Calculations on a Zn atom (with a share of the trapped electrons; neighbours O at 1.90, 2.01 and 2.10 Å; nearest metal Zn at 2.49 Å; 4.36 Å from the defect) at interstitial H (charge -1; as a hydroxyl; nearest metals Zn at 2.2 Å, Zn at 2.4 Å, Zn at 2.5 Å, Zn at 2.5 Å and Zn at 2.6 Å) in amorphous In-Zn oxide (In:Zn = 1:3) with LAK ΔSCF on r2SCAN geometries (remark: not checked against measurements; a learned potential made the glass; it may ionize in a larger cell; metals trap two of the electrons, and in HSE06 such forms are almost never as stable as charge +1; without the cell's charged background, about 0.2 eV higher per unit of positive charge) yield a Zn 2p chemical shift in binding energy, referenced to the average of all Zn sites in the defect-free film of -0.22 eV. With HSE06 ΔSCF on r2SCAN geometries, we obtain for a Zn atom (with a share of the trapped electrons; neighbours O at 1.95, 2.07 and 2.10 Å; nearest metal Ga at 2.43 Å; 1.54 Å from the defect) at an O vacancy (charge 0; the missing O was bonded to 1 Ga and 2 Zn; nearest metals Ga at 1.4 Å, Zn at 1.5 Å, Zn at 1.8 Å, Ga at 3.3 Å and Ga at 3.4 Å) in a-Ga-Zn-O (cation ratio Ga:Zn = 1:1) (remark: not checked against measurements; a learned potential made the glass) a Zn 2p chemical shift in binding energy, referenced to the average of all Zn sites in the defect-free film of 0.44 eV.